Calculated properties

r2SCAN run on CaPdAuGa2 [No. 119], Au-197 Moessbauer spectrometry finished: ΔEQ(Au) = 0.85 mm/s, principal EFG component Vzz at the Au site = 7.97 ×10²¹ V/m², EFG asymmetry (Au) = 0.00
r2SCAN run on ScMg2Au [P4mm], 197Au Mössbauer spectrum finished: ΔEQ(Au) = -0.99 mm/s, principal EFG component Vzz at the Au site = -9.29 ×10²¹ V/m², EFG asymmetry (Au) = 0.00
r2SCAN+rVV10 run on BaYAuSe3 [C2/m], 197Au Mössbauer spectrum finished: ΔEQ(Au) = 1.28 mm/s, principal EFG component Vzz at the Au site = 11.9 ×10²¹ V/m², EFG asymmetry (Au) = 0.26
r2SCAN run on CoNi2Ir [P2/m], 193Ir Mössbauer spectrum finished: ΔEQ(Ir) = 0.84 mm/s, principal EFG component Vzz at the Ir site = 5.31 ×10²¹ V/m², EFG asymmetry (Ir) = 0.43
r2SCAN run on Ti3Cu2Au2 [I4/mmm], 197Au Mössbauer spectrum finished: ΔEQ(Au) = -1.80 mm/s, principal EFG component Vzz at the Au site = -16.9 ×10²¹ V/m², EFG asymmetry (Au) = 0.00
r2SCAN run on Sc4AuZnC2 [No. 187], Au-197 Moessbauer spectrometry finished: ΔEQ(Au) = -0.53 mm/s, principal EFG component Vzz at the Au site = -5.01 ×10²¹ V/m², EFG asymmetry (Au) = 0.00
r2SCAN run on AuSiF6 [P-1], 197Au Mössbauer spectrum finished: ΔEQ(Au) = -2.72 mm/s, principal EFG component Vzz at the Au site = -25.4 ×10²¹ V/m², EFG asymmetry (Au) = 0.23
r2SCAN run on CaEu2IrO6 [P21/c], 193Ir Mössbauer spectrum finished: ΔEQ(Ir) = -1.72 mm/s, principal EFG component Vzz at the Ir site = -10.9 ×10²¹ V/m², EFG asymmetry (Ir) = 0.36
r2SCAN run on IrAl5 [No. 140], Ir-193 Moessbauer spectrometry finished: ΔEQ(Ir) = 0.74 mm/s, principal EFG component Vzz at the Ir site = 4.81 ×10²¹ V/m², EFG asymmetry (Ir) = 0.00
r2SCAN run on Co3Ir [No. 139], Ir-193 Moessbauer spectrometry finished: ΔEQ(Ir) = 0.35 mm/s, principal EFG component Vzz at the Ir site = 2.27 ×10²¹ V/m², EFG asymmetry (Ir) = 0.00
r2SCAN run on La8RuIr2Pt [No. 10], Ir-193 Moessbauer spectrometry finished: ΔEQ(Ir) = -2.63 mm/s, principal EFG component Vzz at the Ir site = -15.3 ×10²¹ V/m², EFG asymmetry (Ir) = 0.85
r2SCAN run on Rb6Au2S [No. 58], Au-197 Moessbauer spectrometry finished: ΔEQ(Au) = 0.23 mm/s, principal EFG component Vzz at the Au site = 2.04 ×10²¹ V/m², EFG asymmetry (Au) = 0.53
r2SCAN run on Ir4InSb12 [No. 204], Ir-193 Moessbauer spectrometry finished: ΔEQ(Ir) = -0.32 mm/s, principal EFG component Vzz at the Ir site = -2.08 ×10²¹ V/m², EFG asymmetry (Ir) = 0.00
r2SCAN run on SrIrIn3 [No. 74], Ir-193 Moessbauer spectrometry finished: ΔEQ(Ir) = -0.42 mm/s, principal EFG component Vzz at the Ir site = -2.69 ×10²¹ V/m², EFG asymmetry (Ir) = 0.24
r2SCAN+rVV10 run on KUAu2Sb2 [No. 164], Au-197 Moessbauer spectrometry finished: ΔEQ(Au) = 3.44 mm/s, principal EFG component Vzz at the Au site = 32.4 ×10²¹ V/m², EFG asymmetry (Au) = 0.00
r2SCAN+rVV10 run on AuScSnSe3 [Pnma], 197Au Mössbauer spectrum finished: ΔEQ(Au) = -3.57 mm/s, principal EFG component Vzz at the Au site = -33.5 ×10²¹ V/m², EFG asymmetry (Au) = 0.15